Calculated properties

elementary step CH2CCO* + * → CH2C* + CO* on Rh(111)
functional: harmonic transition-state theory on optB88-vdW//rev-vdW-DF2
remark: the same calculation in rev-vdW-DF2 missed its lab check on barriers
log10 of the forward rate coefficient in s⁻¹ at 200 °C: 11.0
log10 of the forward rate coefficient in s⁻¹ at 300 °C: 11.4
log10 of the forward rate coefficient in s⁻¹ at 400 °C: 11.6
log10 of the reverse reaction rate per site in s⁻¹ at unit coverages and 300 °C: 0.9
log10 γ at 300 °C, γ = reaction probability per gas-surface collision: 0.0

splitting of adsorbed N2 into 2 adsorbed nitrogen atoms on the molybdenum (110) surface carrying 7.1 NH species per square nanometer, 1.12 nm² of surface per periodic cell
functional: harmonic transition-state theory on rev-vdW-DF2
remark: this method missed its lab check on clean surfaces' barriers; the layer has a lower arrangement that the search missed; the layer rearranges into a higher form than its reference, and a lower one may exist; the search may have missed a lower arrangement of the layer
log10 of the forward rate coefficient in s⁻¹ at 200 °C: 6.3
log10 of the forward rate coefficient in s⁻¹ at 300 °C: 7.5
log10 of the forward rate coefficient in s⁻¹ at 400 °C: 8.3
log10 of the reverse reaction rate per site in s⁻¹ at unit coverages and 300 °C: -11.5

carbon-depositing step CCN* → CN* + C* on the (0001) face of ruthenium
functional: harmonic transition-state theory on rev-vdW-DF2
remark: this method missed its lab check on barriers
log10 of the forward rate coefficient in s⁻¹ at 200 °C: 4.3
log10 of the forward rate coefficient in s⁻¹ at 300 °C: 5.7
log10 of the forward rate coefficient in s⁻¹ at 400 °C: 6.7
log10 of the reverse reaction rate per site in s⁻¹ at unit coverages and 300 °C: -0.3